Q: What does DFT-r2SCAN give for In2O3 (Ia-3) with Mo on 1.56% of the In sites (4.8×10²⁰ cm⁻³) (periodic array of neutral dopants, site beside 6 O, at the undoped r2SCAN lattice, site symmetry -3, no spin-orbit coupling) (remark: not checked against measurements; another form is close in energy, and other methods may prefer it; one dopant per cell can't show mixed charge states; dopant states pin the Fermi level, so the carrier count is an estimate)?
A: The number of conduction electrons per impurity atom is 0.36.

Q: What does LAK on r2SCAN geometries give for Ta-doped Zn₂SnO₄ (P₄₁₂₂) with 6.25% of the Sn sites substituted (7.7×10²⁰ cm⁻³) (periodic dopants in the neutral charge state, lattice vectors of the r2SCAN-relaxed undoped host, spin-orbit effects omitted) (remark: not checked against measurements)?
A: The number of conduction electrons per impurity atom is 1.

Task: estimate the HSE06 on r2SCAN geometries result for substitutionally Mo-doped MgZnO₂ (Pmc21, 6.25% of Mg sites, 1.3×10²¹ cm⁻³) (ordered alloy, periodic array of neutral dopants, at the undoped r2SCAN lattice, site symmetry 1, no spin-orbit coupling) (remark: not checked against measurements; another form is close in energy, and other methods may prefer it; one dopant per cell can't show mixed charge states).
Answer: number of conduction electrons per impurity atom 1

Q: What does LAK on r2SCAN geometries give for InAlP₂:Si (P-4m2, [Si] = 3.4×10²⁰ cm⁻³, 3.12% of In sites) (ordered alloy, neutral dopants in a periodic supercell, undoped r2SCAN lattice parameters, without SOC) (remark: not checked against measurements)?
A: The number of conduction electrons per impurity atom is 1.

Q: What does LAK on r2SCAN geometries give for cubic BN (F-43m) with a 6.25% Ge fraction on the B sublattice (5.3×10²¹ cm⁻³) (periodic dopants in the neutral charge state, lattice vectors of the r2SCAN-relaxed undoped host, spin-orbit effects omitted) (remark: not checked against measurements)?
A: The number of conduction electrons per impurity atom is 1.

Q: What does HSE06 on r2SCAN geometries give for substitutionally Mo-doped Zn₂SnO₄ (P₄₁₂₂) (6.25% of Zn sites, 1.5×10²¹ cm⁻³) (periodic supercell, dopant charge state q = 0, site next to 6 O, undoped r2SCAN cell parameters, SOC not included) (remark: not checked against measurements; one dopant per cell can't show mixed charge states)?
A: The number of conduction electrons per impurity atom is 1.